{"formula": "TaWS2Te2", "sg": "No. 156", "case": "antimony substitutional on tellurium (Sb_Te) (site 2 of 4), 1 in 12", "xc": "OFR2", "remark": "doubtful: the average over energy may be far from the value at the Fermi level itself, and can even change the other way", "DOS within ~0.4 eV of EF [states/eV per atom]": 0.496}
{"formula": "Ba2IrAgC", "sg": "P4/mmm", "case": "neutral Ir-on-Ag antisite, 30-atom cell", "xc": "r²SCAN", "DOS within ~0.4 eV of EF [states/eV per atom]": 0.361}